DFT results

AlInPAs (No. 25) | revTPSS (remark: doubtful: it includes the strain energy of another functional's geometry) | formation enthalpy -0.33 eV per atom